Computed values

At the r²SCAN level, Au2Ga3Al in P-4m2, tetragonal shows an Al 3p orbital occupancy per atom of 2.0 and a mean energy of the filled aluminum 3p states measured from the Fermi level of -4.19 eV. At the r²SCAN level, La5Ge2C2 in Pbam shows an optical absorption per unit volume of a small spherical particle in water between 400 and 700 nm of 16 μm²/μm³ and an optical absorption per unit volume of a small spherical particle in water between 700 and 1350 nm of 4.9 μm²/μm³. At the r²SCAN level, Gd3ReO7 in Cmcm shows a hole effective mass along the c axis of 1.3 m_0, a hole effective mass along the a axis of 9.4 m_0 and a hole effective mass along b of 14 m_0. At the r²SCAN level, BaP3NO11 in P21/c, monoclinic shows a theoretical E_g (direct) of 3.63 eV. At the r2SCAN+rVV10 level, KNpH2Cl8 in P-1, triclinic shows a hole effective mass along the a axis of 17 m_0. According to r²SCAN, Pd2CrSe4 in P4122, tetragonal has a log-log slope of magnetic moment versus volume of 0.74 and a bulk modulus under hydrostatic loading of 88.9 GPa. According to r2SCAN+rVV10, SrPd2Bi2 in P21/m, monoclinic has a bulk modulus of 75 GPa. At the r²SCAN level, Ca2Rh5ZnP2 in P4/mbm, tetragonal shows an ε′(633 nm) of 0.41 and an ε_2 at 633 nm of 21. According to r²SCAN, YPt3Si in I4mm, tetragonal has a stiffness matrix element C11 of 234 GPa, a stiffness matrix element C12 of 160 GPa, a stiffness matrix element C13 of 136 GPa, a stiffness matrix element C33 of 290 GPa, a stiffness matrix element C44 of 65.7 GPa and a stiffness matrix element C66 of 100 GPa. According to r2SCAN+rVV10 shifted to the HSE06 gap, RbFeS2 in Immm, orthorhombic has a refractive index extrapolated to infinite wavelength of 2.25, an electronic dielectric constant of 5.08, an optical constant n at 589 nm of 2.49, a long-wavelength Δn of 0.298, a birefringence value (Δn) at λ = 589 nm of 0.397 and a lowest photon energy with direct absorption coefficient α_dir ≥ 1 μm⁻¹ of 2.60 eV. At the r²SCAN level, V4P2N in Pbam, orthorhombic shows a G of 120 GPa, a modulus of elasticity in tension of 301 GPa, a Poisson coefficient of 0.25, a crystallographic density D_x of 5.63 g cm⁻³, a bulk modulus under hydrostatic loading of 192 GPa and a Ranganathan–Ostoja-Starzewski anisotropy index of 0.69. According to r²SCAN, Ni2CoS4 in Imma, orthorhombic has a g(E_F) of 0.44 per eV per atom.